Calculated properties

[DFT-HSE06] an O vacancy with added OH near the interface of Si4O5N2 on Si(001), 0.3 Å into the amorphous Si4O5N2 from interface 1 (remark: one site in one model; its depth differs with its charge): net spin moment (charge state 0) = 1 μB, largest Hirshfeld spin of one atom, on Si (charge state 0) = 0.56 μB
[DFT-HSE06] N on O's site near the interface of amorphous Al2O3 on amorphous InGa3Zn2O8, 0.2 Å into the amorphous InGa3Zn2O8 from interface 1, at a site bonded to 1 Al + 1 Ga + 1 Zn (remark: one site in one model): net spin moment (charge state +3) = 2 μB, length of the N atom's shortest bond, to O (charge state +3) = 1.233 Å, intrinsic atomic orbital (IAO) charge of the N atom (charge state +3) = -0.25 e, largest Hirshfeld spin of one atom, on N (charge state +3) = 1.05 μB
[DFT-HSE06] H interstitial close to the Si(001)/SiO2 interface, 0.4 Å deep in the amorphous SiO2 measured from interface #1, number of bonds: 1 to O for charge +1 e, 1 to Si for charge -1 e (remark: one site in one model): net spin moment (charge state +1) = 0.00 μB, length of the H atom's shortest bond, to O (charge state +1) = 0.968 Å, intrinsic atomic orbital (IAO) charge of the H atom (charge state +1) = 0.46 e
[r2SCAN+rVV10] free-standing graphene with a 16-atom hole (four rings, fused as in pyrene) whose 10 rim atoms each carry one F, in a periodic sheet of 122 atoms (remark: the spin state depends on the k-mesh): net spin moment = 0.18 μB
[DFT-HSE06] N vacancy near the interface of SiO2 on Si3N4 (model 2), a-Si3N4 side, 6.3 Å from interface 2, site with 3 Si nearest neighbors (remark: one site in one model): net spin moment (charge state 0) = 1 μB, shortest distance across the vacancy, Si-Si (charge state 0) = 2.59 Å, largest Hirshfeld spin of one atom, on Si (charge state 0) = 0.61 μB
[DFT-HSE06] Si-site P complexed with H in the vicinity of the interface between SiO2 and basal-plane 4H-SiC, d = 5.8 Å into 4H-SiC, interface 1: SiO2/Si-face 4H-SiC(0001) (remark: one site in one model): net spin moment (charge state +1) = 1 μB, largest Hirshfeld spin of one atom, on P (charge state +1) = 0.36 μB
[DFT-r2SCAN] interstitial Rh in a-SiOₓ with stoichiometry parameter x = 1.5, charge q = 0, average of all cells (remark: the glass is a bond-switching model): net spin moment (at the transition state of migration) = 1 μB, distance from Rh to its nearest atom (at the transition state of migration) = 2.27 Å, strain energy of the glass (at the transition state of migration) = 1.40 eV
[DFT-HSE06] V_O + H near the interface of a-HfO2 on a-Al2O3, 5.0 Å from interface 1 on the amorphous Al2O3 side (remark: one site in one model): net spin moment (charge state 0) = 1 μB, length of the H atom's shortest bond, to Al (charge state 0) = 1.697 Å, intrinsic atomic orbital (IAO) charge of the H atom (charge state 0) = -0.25 e, largest Hirshfeld spin of one atom, on Al (charge state 0) = 0.43 μB